DFT results

formula  symmetry  system  method  remark  calculated band gap [eV]  lab value
Sc$_{4}$YN$_{5}$  R$\bar{3}$m, No. 166  +1% uniaxial strain parallel to [0001]  vdW-DF-cx  -  0.00  -
platinum monogermanide (PtGe)  P$\bar{3}$m1, No. 164  -  r²SCAN  -  0.00  PtGe (phase not stated): band gap 0 eV (a metal, no gap)
PbNbC$_{2}$  P$\bar{3}$m1, No. 164  -  GGA-PBE  -  0.00  -
HgPb$_{3}$S$_{3}$Se  Pm, No. 6  -  HSE  -  0.81  -
Pb2CdS3  P-3m1  -  WC  -  0.57  -
SnMg$_{3}$Ge$_{2}$Si$_{2}$N$_{8}$  P1, No. 1  -  mBJ  -  2.55  -
Cd4S3Se  Cm  at 2 GPa  HSE06@PBE  -  1.81  -
GeTi3O8  Pmmm  -  HSE  -  2.99  -
CaBaOS  Cmcm, No. 63  -  HSE06@PBE  -  3.23  -
HZO (HfZrO$_{4}$)  P$\bar{4}$m2, No. 115  under 3 GPa pressure  LDA  -  4.11  -
AlSi$_{2}$O$_{6}$  C222, No. 21  biaxially strained by -2% in the (001) plane  GGA-PBEsol  -  0.00  -
WTiGe  P$\bar{6}$2m, No. 189  biaxially strained by +0.5% in the (11$\bar{2}$0) plane  r²SCAN  -  0.00  -
MoW3Se6Te2  -  sheet, +1% uniaxial strain in its plane, at right angles to a shortest lattice vector  HSE06@PBE  -  1.84  -
Zn$_{2}$HgMgO$_{4}$  Cm, No. 8  -  LDA  doubtful: the gap is so narrow that the bands may be crossed or inverted  0.09  -
NbFeSn$_{2}$O$_{6}$  Pmm2, No. 25  -  GGA-PBE  -  0.17  -
AlGaN$_{2}$  Pmn2$_{1}$, No. 31  biaxially strained by +1.6% in the (001) plane  GW (G0W0@PBE)  -  3.90  -